Calculated properties

r²SCAN+rVV10 predicts that the reaction Ru(PhEt)(Et-chd) → Ru(PhEt)* + Et-chd* (Ru(PhEt)(Et-chd) = (1-ethyl-1,4-cyclohexadiene)(ethylbenzene)ruthenium) at a full inhibitor layer of 3-hexyne (bound by hexyne → C6H9* + ½ H2; 3.2 per nm²), less one molecule per cell, on pristine Ru(0001) (supercell area of 1.57 nm²) (remark: not checked against measurements; from a constrained structure, not a true saddle) has an ETS relative to the separated reactants of 3.91 eV, an activation barrier from the adsorbed state of 4.60 eV and a shift of the transition-state energy by the inhibitor, inhibited less uninhibited surface, each at its best site of 6.02 eV.
DD-PBE0 on HSE06 geometries gives a zinc–iron defect pair (Zn_Si–Feᵢ) in Si (charge 0, spin 2, about Cs symmetry, nucleus: Si with 3 Si at 2.35 to 2.39 Å, 1 Zn at 2.47 Å and 1 Fe at 2.56 Å, 2.56 Å from the atom with the most spin, mean of 2 alike) a local spin population from Voronoi analysis of 0.125 electrons.
PBE0-D3(BJ)//ωB97X-D3(BJ) gives the ionizing electron–FeF₂(CO) collision producing FeF₂ + CO⁺ + 2e in the gas phase (remark: not checked against measurements) a 0 K thermochemical threshold energy of 14.44 eV.
ωB97M-V//r²SCAN+rVV10 predicts that the reaction O-H* + SiH4 → O-SiH3* + H2 on amorphous Al2O3 with 7.2 OH per nm² (1.11 nm² cell) (remark: r2SCAN+rVV10 missed its lab check on barriers; a higher saddle may lie on the way; an unconfirmed saddle; includes a surface proton's move; one patch of a glass that a learned potential made; other bonds change too; the slab has a lower form) has an activation barrier from the adsorbed state of 1.06 eV.
scalar-relativistic CCSD(T) predicts that a two-atom system of uncharged Se and Hf in free space (lowest state found, referenced to the free atoms) (remark: not checked against measurements) has an energy relative to the separated atoms at R = 0.35 Å of 8432.9 eV, an energy relative to the separated atoms at R = 0.6 Å of 1531.0 eV, an energy relative to the separated atoms at R = 0.7 Å of 843.3 eV, an energy relative to the separated atoms at R = 0.8 Å of 496.2 eV and an energy relative to the separated atoms at R = 0.9 Å of 306.5 eV.
HSE06 predicts that wurtzite GaN with 25% Sb on the cation sublattice (zero stress, one Ga₃₆Sb₁₂N₄₈ special quasirandom structure (SQS), single-domain) (remark: not checked against measurements; functionals disagree widely) has an e33 of -0.22 C/m².
CCSD(T)//ωB97X-D3(BJ) gives the H-loss channel forming SbH(SiH₃)⁻ in DEA to gaseous SbH₂(SiH₃) (remark: not checked against measurements) a 0 K thermochemical threshold energy of 1.02 eV.
rev-vdW-DF2 predicts that an ordered monolayer of the alcohol C10H5F17O (R-OH → RO* + H*, R = 1H,1H,2H,2H-perfluorodecyl, H* on a surface anion) on adsorbate-free Cu₂O(111) (molecules packed at 2.15 per nm², 2 to a cell) (remark: this kind of calculation missed its lab check; such changes were mostly too negative; a non-stoichiometric surface may be more stable; protons moved, so the layer isn't quite the equation's product; includes a rearrangement of the surface) has a ΔΦ (vacuum level shift, no band bending) of -1.01 eV.
PBE0-D3(BJ)//ωB97X-D3(BJ) gives the gas-phase electron-impact dissociative ionization MoFCl + e⁻ → F⁺ + MoCl + 2e⁻ (remark: not checked against measurements) a 0 K thermochemical threshold energy of 22.39 eV.
ωB97M-V//r²SCAN+rVV10 predicts that the reaction O-H* + Ru(dmpd)2 → O-Ru(dmpd)* + Hdmpd (Ru(dmpd)2 = bis(2,4-dimethylpentadienyl)ruthenium) at a full inhibitor layer of acetic acid (bound by AcOH + OH* → C2H3O2* + H2O; 3.4 per nm²), less one molecule per cell, on OH-terminated amorphous SiO₂ (4.1 OH nm⁻²) (supercell area of 1.45 nm²) (remark: not checked against measurements; one patch of a glass that a learned potential made; the separated products may be too high; the slab has a lower form) has an E(separated products) − E(separated reactants) of 0.60 eV.
r²SCAN+rVV10 gives P21/c-phase ZrO₂ doped with lanthanum (6.25% of cations), with oxygen vacancies on 1.56% of oxygen sites for charge compensation and on another 1.56% without compensation (zero pressure, one Zr₃₀La₂O₆₂ SQS) (remark: the gap is narrow, which makes responses unsure) an effective polar vibrational mode frequency of 333 cm-1.
r²SCAN with semicore states gives an O atom (bonded to 3 Ga at 1.80 to 2.09 Å) in amorphous GaZnO_x (Ga/Zn = 5/1) (quenched, defect-free, sample ID 2) (remark: such values missed their lab check; a learned potential made the glass) a C_Q (e²qQ/h) of ¹⁷O of 6.05 MHz.